Calculated properties

Formula & Symmetry & Case & Theory & Remark & Result \\
\hline
monoclinic HfO₂ & - & As incorporated on the Hf sublattice, net magnetization 1 μB (q = -4), 0 μB (q = -5) & HSE06 hybrid DFT & it has rearranged away from the named sites; one charge is never the lowest (negative U) & mass-weighted displacement ΔQ between charge states -4 and -5 3.29 amu^½ Å; largest single-atom relaxation between charge states -4 and -5 0.18 Å \\
α-quartz SiO2 & P3221 & Mg on Si's site next to Sn on Si's site, net spin 1 μB at charge +1 and 0 μB at charge 0 & HSE06 hybrid DFT & it has rearranged away from the named sites; the same atoms are lower as another defect & mass-weighted displacement ΔQ between charge states +1 and 0 4.48 amu^½ Å; largest single-atom relaxation between charge states +1 and 0 0.55 Å \\
4H-SiC & P63mc & vacancy of Si next to a vacancy of Si, on the quasi-cubic site of Si and the quasi-cubic site of Si, net spin 3 μB at charge -1 and 4 μB at charge -2 & HISS & the same atoms are lower as another defect; the spin is unsure; the pair isn't bound at some charges & mass-weighted displacement ΔQ between charge states -1 and -2 3.59 amu^½ Å; largest single-atom relaxation between charge states -1 and -2 0.49 Å \\
diamond cubic Si & No. 227 & complex formed by a lattice vacancy and an In substitutional, net magnetization 2 μB (q = -1), 1 μB (q = -2) & r2SCAN meta-GGA & it has rearranged away from the named sites; the spin is unsure; one charge would lose its carrier to a band & mass-weighted displacement ΔQ between charge states -1 and -2 0.50 amu^½ Å; largest single-atom relaxation between charge states -1 and -2 0.03 Å \\
ordered Hf₀.₅Zr₀.₅O₂ & No. 7 & Ga incorporated on the Hf sublattice, net magnetization 0 μB (q = -1), 1 μB (q = -2) & HSE06 hybrid DFT & one charge is never the lowest (negative U) & mass-weighted displacement ΔQ between charge states -1 and -2 3.36 amu^½ Å; largest single-atom relaxation between charge states -1 and -2 0.46 Å \\
V_O near the orthorhombic Hf₀.₅Zr₀.₅O₂(100)/amorphous SiO₂ interface & - & 2-coordinated site (all Si) in amorphous SiO₂, 4.6 Å away from interface 2 & HSE06 hybrid DFT & one site in one model; a metastable level; this method missed its lab check; includes rebonding & mass-weighted displacement ΔQ between charge states +1 and 0 12.8 amu^½ Å \\
β-Si₃N₄ & - & complex formed by a Si vacancy and a N vacancy, 3-coordinate N site, mean N–Si bond length 1.73 Å, spin-only moments 2 μB (charge +1) and 1 μB (charge 0) & r2SCAN meta-GGA & - & mass-weighted displacement ΔQ between charge states +1 and 0 1.36 amu^½ Å; largest single-atom relaxation between charge states +1 and 0 0.25 Å \\
zinc blende Si₀.₅Ge₀.₅ & - & Cr incorporated on the Si sublattice, ordered-alloy cell, N↑ − N↓ equivalent to 2 μB with defect charge 0 and 3 μB with defect charge -1 & DD-r²SCAN & may be a broken-symmetry spin state & mass-weighted displacement ΔQ between charge states 0 and -1 2.63 amu^½ Å; largest single-atom relaxation between charge states 0 and -1 0.15 Å \\
α-Al₂O₃ & - & Os incorporated on the Al sublattice, net magnetization 2 μB (q = +1), 1 μB (q = 0) & DD-r²SCAN & - & mass-weighted displacement ΔQ between charge states +1 and 0 0.99 amu^½ Å; largest single-atom relaxation between charge states +1 and 0 0.10 Å \\
oxygen interstitial close to the amorphous HfO₂/amorphous In₃GaZn₂O₈ interface & - & 1.0 Å into the amorphous HfO2 from interface 1, bonded to 1 In + 2 O at charge +2, bonded to 1 Hf + 1 In + 1 Zn at charge -2 & HSE06 hybrid DFT & one site in one model; the glass itself may hold the carrier; this method missed its lab check; includes rebonding & mass-weighted displacement ΔQ between charge states 0 and -2 14.7 amu^½ Å \\
InGaZnO₄ & No. 10 & complex formed by an O vacancy and an In vacancy, ordered cation sublattice, sites In(6 O, d̄ = 2.19 Å) and O(3 In + 1 Zn, d̄ = 2.12 Å), M = 1 μB at q = +2 and 2 μB at q = +1, metastable state for q = +1 & HISS & one charge is never the lowest (negative U) & mass-weighted displacement ΔQ between charge states +2 and +1 4.79 amu^½ Å; largest single-atom relaxation between charge states +2 and +1 0.26 Å \\
monoclinic ZrO₂ & - & Os incorporated on the Zr sublattice, net magnetization 1 μB (q = -1), 0 μB (q = -2) & HISS & - & mass-weighted displacement ΔQ between charge states -1 and -2 3.35 amu^½ Å; largest single-atom relaxation between charge states -1 and -2 0.19 Å \\
Ge-I & - & Mn substitutional, net magnetization 4 μB (q = -1), 5 μB (q = -2) & HISS & - & mass-weighted displacement ΔQ between charge states -1 and -2 1.91 amu^½ Å; largest single-atom relaxation between charge states -1 and -2 0.08 Å \\
HfSiO4 & I41/amd & vacancy of Hf, net spin 0 μB at charge -2 and 1 μB at charge -3 & HISS & one charge is never the lowest (negative U) & mass-weighted displacement ΔQ between charge states -2 and -3 6.26 amu^½ Å; largest single-atom relaxation between charge states -2 and -3 0.87 Å \\
BN & No. 216 & O incorporated on the N sublattice, net magnetization 0 μB (q = +1), 1 μB (q = 0) & HSE06 hybrid DFT & one charge is never the lowest (negative U) & mass-weighted displacement ΔQ between charge states +1 and 0 1.49 amu^½ Å; largest single-atom relaxation between charge states +1 and 0 0.33 Å \\
interstitial H near the interface of SiO2 on Si(001) (model 3) & - & 5.6 Å into the amorphous SiO2 from interface 1, bonded to 1 O at charge +1, bonded to 1 Si at charge -1 & HSE06 hybrid DFT & one site in one model; a metastable level; a lower state of another sort isn't counted; its depth differs with its charge; this method missed its lab check; includes rebonding & mass-weighted displacement ΔQ between charge states 0 and -1 7.1 amu^½ Å \\
wurtzite GaN & No. 186 & O in an interstitial position, net magnetization 1 μB (q = -1), 0 μB (q = -2), metastable geometry for q = -2 & HSE06 hybrid DFT & one charge is never the lowest (negative U) & mass-weighted displacement ΔQ between charge states -1 and -2 2.88 amu^½ Å; largest single-atom relaxation between charge states -1 and -2 0.42 Å \\
β-Ga2O3 & C2/m & vacancy of O, on the O site with 3 Ga neighbours at a mean 1.87 Å, net spin 1 μB at charge +1 and 0 μB at charge 0, in a metastable form at charge +1 & HISS & one charge is never the lowest (negative U) & mass-weighted displacement ΔQ between charge states +1 and 0 3.58 amu^½ Å; largest single-atom relaxation between charge states +1 and 0 0.27 Å \\